r2SCAN gives B2 YIn a magnetic moment per atom of 0.00 Bohr magnetons per atom.
PBE predicts that Ac1 Cl4 Cs1 (space group P4/mmm) has a magnetic moment per atom of 0.00 Bohr magnetons per atom.
PBE predicts that Ho1 Ni1 Si1 (space group Pnma) (remark: 4f moments left out) has a magnetic moment per atom of 0.00 Bohr magnetons per atom.
r2SCAN predicts that Cs2 Ga1 Li3 O4 (space group Ibam) has a magnetic moment per atom of 0.00 Bohr magnetons per atom.
r2SCAN predicts that Be2 C1 (space group Fm$\bar{3}$m) has a magnetic moment per atom of 0.00 Bohr magnetons per atom.
r2SCAN gives Ag1 S7 Si1 Sm3 (space group P6$_3$) (remark: 4f moments left out) a magnetic moment per atom of 0.00 Bohr magnetons per atom.
r2SCAN gives Be1 Cr2 S4 (space group Imma) (remark: the magnetic order is undecided) a magnetic moment per atom of 0.00 Bohr magnetons per atom.
PBE gives Ru1 Te1 Th2 (space group P6$_3$/mmc) a magnetic moment per atom of 0.00 Bohr magnetons per atom.
r2SCAN predicts that Be1 N4 V2 (space group I$\bar{4}$2d) has a magnetic moment per atom of 0.00 Bohr magnetons per atom.
r2SCAN predicts that YbZr2O5 (space group Cmcm) has a magnetic moment per atom of 0.00 Bohr magnetons per atom.
r2SCAN predicts that Pt1 Se7 Ta2 (space group C2/m) has a magnetic moment per atom of 0.00 Bohr magnetons per atom.
r2SCAN predicts that Mo1 O6 Te1 (space group R$\bar{3}$) has a magnetic moment per atom of 0.00 Bohr magnetons per atom.
PBE+U gives H2 Mn5 O10 (space group Cm) a magnetic moment per atom of 1.00 Bohr magnetons per atom.
r2SCAN gives Co1 Li1 S2 (space group I$\bar{4}$2d) a magnetic moment per atom of 0.00 Bohr magnetons per atom.
r2SCAN+rVV10 predicts that Be3 Cu1 Na2 P3 (space group Cm) has a magnetic moment per atom of 0.00 Bohr magnetons per atom.
r2SCAN+rVV10 predicts that Ca1 Cl2 F2 Sr1 (space group P4mm) has a magnetic moment per atom of 0.00 Bohr magnetons per atom.
r2SCAN gives Ga5 Li2 Mn5 (space group P$\bar{3}$m1) a magnetic moment per atom of 0.00 Bohr magnetons per atom.
PBE gives Fe3 La1 (space group P6$_3$/mmc) a magnetic moment per atom of 1.26 Bohr magnetons per atom.
r2SCAN gives Nb1 Ni1 Zr1 (space group Pnma) a magnetic moment per atom of 0.00 Bohr magnetons per atom.
r2SCAN predicts that Ca2 Eu1 P2 (space group P$\bar{3}$m1) has a magnetic moment per atom of 1.40 Bohr magnetons per atom.
optB86b-vdW gives O8 Re2 Sr1 (space group I4/m) a magnetic moment per atom of 0.00 Bohr magnetons per atom.
r2SCAN+rVV10 gives Ca1 Cl5 Rb1 Sr1 (space group Ima2) a magnetic moment per atom of 0.00 Bohr magnetons per atom.
r2SCAN gives Co1 Cr1 La2 O6 (space group P2$_1$/c) a magnetic moment per atom of 0.30 Bohr magnetons per atom.
r2SCAN predicts that F6 Zn1 Zr1 (space group R$\bar{3}$) has a magnetic moment per atom of 0.00 Bohr magnetons per atom.
r2SCAN+rVV10 predicts that paraelectric SbSI (space group Pnma) has a magnetic moment per atom of 0.00 Bohr magnetons per atom.
r2SCAN gives F6 K1 Ta1 (space group P6$_3$/mmc) a magnetic moment per atom of 0.00 Bohr magnetons per atom.
r2SCAN gives Na6CoO4 (space group P63mc) a magnetic moment per atom of 0.00 Bohr magnetons per atom.
r2SCAN+rVV10 predicts that Ca1 N2 Ti1 (space group I$\bar{4}$2d) has a magnetic moment per atom of 0.00 Bohr magnetons per atom.
r2SCAN+rVV10 gives Al2 Fe3 Si3 (space group P$\bar{1}$) a magnetic moment per atom of 0.00 Bohr magnetons per atom.
PBE gives CaRu4B4 (space group P42/n) a magnetic moment per atom of 0.00 Bohr magnetons per atom.
r2SCAN predicts that Ni11Fe4S16 (space group P3m1) has a magnetic moment per atom of 0.38 Bohr magnetons per atom.
r2SCAN+U gives Co1 Mg1 O2 (space group I$\bar{4}$2d) a magnetic moment per atom of 0.00 Bohr magnetons per atom.